Simulation summary

formula	case	functional	remark	Ga 1s XPS binding energy shift (initial-state approximation) referenced to the mean of all Ga sites in the defect-free film [eV]	initial-state Ga 1s core-level binding energy shift relative to the same atom in the defect-free structure [eV]
amorphous ternary oxide containing indium and gallium in a mole ratio of 1 to 2	Ga atom (bonded to 5 O; to 4 O without the defect; 3.68 Å from the defect) at interstitial H (charge -1; as H on metal; nearest metals Ga at 1.8 Å, In at 2.1 Å, In at 2.4 Å, In at 3.3 Å and Ga at 3.5 Å)	DFT (r2SCAN)	not checked against measurements; a learned potential made the glass; usually not the lowest form at this charge; includes a lasting rearrangement of the glass; without the cell's charged background, about 0.2 eV higher per unit of positive charge; with the core hole its sign may differ	-0.20	-0.36